{"compound": "hexagonal BeBa2Si3", "space_group": "P-6m2", "method": "r2SCAN meta-GGA", "enthalpy of formation [eV/atom]": -0.32}
{"compound": "CuPt-ordered Ga0.5Al0.5As", "method": "HSE06 hybrid DFT", "calculated E_g^dir [eV]": 1.63}
{"compound": "orthorhombic LaB2C6", "space_group": "Cmmm", "method": "r2SCAN meta-GGA", "mass density [g/cm^3]": 3.53, "signed distance to the hull of all other phases (positive above) [meV per atom]": 77, "cohesive energy [eV/atom]": 7.10, "density of states at the Fermi level [per eV per atom]": 0.25}
{"compound": "full-Heusler AuBa2Sb", "method": "HSE06, of the electrons alone, at long wavelengths", "birefringence": 0.000, "refractive index": 3.820}
{"compound": "BaCd", "space_group": "Pm-3m", "method": "linear response in r²SCAN", "e-ph coupling parameter λ from the r²SCAN meta-GGA": 0.46}
{"compound": "stibnite (Sb2S3)", "system": "carriers: electrons", "method": "PBEsol, with HSE06's band energies", "electron mobility along the highest-mobility axis (full matrix elements) [cm2/V·s]": 74, "electron mobility weighted by the density-of-states effective mass to the power 3/2 [cm2/V·s]": 45, "momentum relaxation time τ_m of electrons [fs]": 9, "magnitude of the thermoelectric power α for electron doping of 10¹⁸ cm⁻³ within that model [μV K⁻¹]": 490, "share of electron resistivity from LA and TA phonon scattering (nearest 5%) [%]": 5, "DOS effective mass m*_d of electrons with HSE06 band energies [m0]": 1.26}
{"compound": "rhombohedral AcNaS2", "space_group": "R-3m", "method": "a calculation of effective masses (r²SCAN on HSE06's structure, without spin-orbit coupling)", "hole effective mass in the lightest direction [m0]": 1.48, "largest principal effective mass of holes [m0]": 1.97, "energy separation to the next band at the valence band maximum [eV]": 0.20, "smallest r2SCAN-calculated vertical energy difference between the electron band and the next band near the CB edge [eV]": 2.04, "minimum energy spacing between the highest and second-highest valence bands near the band edge [eV]": 0.04}
{"compound": "monoclinic IrRh4Sc", "space_group": "C2/m", "method": "r2SCAN meta-GGA", "enthalpy of formation [eV/atom]": -0.44}